## VNi (space group P4/mmm)
optB86b-vdW results
elastic Debye temperature: 495.4 K

## Ag4Al (space group Immm)
r2SCAN meta-GGA results
elastic Debye temperature: 238.9 K